Calculated properties

compound, symmetry, case, theory, "d_min(F–Sb), q = -1 [Å]"
rhombohedral Sb2Te3, "R-3m, #166", interstitial F atom, r2SCAN+rVV10, 2.04